DFT results

AM05 run on Pd2Ta (Immm), Sb_Ta center, 1 out of 9 (remark: doubtful: it includes the strain energy of another functional's geometry) finished: substitution energy = 0.74 eV
DFT-PBEsol run on ZnBeS2 (I-42d), Ga_Zn center, 1 out of 8 finished: substitution energy = 1.68 eV
DFT-PBEsol run on platinum ditelluride (P-3m1), Sb_Pt center, 1 out of 9 (remark: doubtful: it relaxed to a cell whose proportions differ from the given one's by over 8%) finished: substitution energy = 1.44 eV
rVV10 run on As2Te3 (P-1), P substituting for Te (6-fold site), 1 in 21 finished: substitution energy = 0.68 eV